Computed values

pyrolusite (manganese(IV) oxide), (100) surface, 6.7 Å thick film by PBEsol (remark: not the ground state) -> density of states within about 0.2 eV of the Fermi level 0.378 states/eV per atom, spin polarisation near the Fermi level 87.64 %, largest spin moment on one atom 2.894 μB
alpha-Bi2Pd in C2/m, (001) surface, 22.4 Å film by r2SCAN -> work function 4.20 eV
Mo3ReS8 in Pmm2, #25, neutral sulfur vacancy (V(S)) (site 4 of 4), 24 atoms per supercell, pure elements as reference by r2SCAN+D3(BJ) -> formation energy 1.97 eV
Si5C2Ge3 in Cm, #8, antimony substituting for silicon (Sb(Si)) (site 3 of 5), 1-in-15 replacement by PBE -> substitution energy 1.36 eV
FeNiSi2 in P21, #4 by PBE -> bulk modulus 208 GPa
KNdO2 in R-3m, #166, (11-20) surface, 7.2 Å thick film by PBE -> net magnetic moment 0.75 μB per atom
HfZrH4 in C2/m, #12 by PBE -> density of states within about 0.4 eV of the Fermi level 0.225 states/eV per atom
SnGeTeSe in P1, #1 by PBE -> formation energy -0.23 eV per atom
Ta2CN in P3m1, (11-20) surface, 8.1 Å film by PBEsol -> work function 4.17 eV
chalcopyrite silver aluminum disulfide in I-42d, #122, neutral antisite silver on the aluminum sublattice (Ag(Al)), simulation box of 32 atoms by PBE -> mean outward shift of the defect site's first shell of neighbours 0.185 Å, largest shift of a host atom 0.195 Å
silver(I) iodide in I-4m2, #119, ε_biaxial = +3%, strain plane (001) by PBE -> lattice constant a 4.827 Å, lattice constant c 6.313 Å
C15 HfFe2 by PBE -> density of states within about 0.4 eV of the Fermi level 0.808 states/eV per atom, spin polarisation near the Fermi level -9.17 %, largest spin moment on one atom 1.875 μB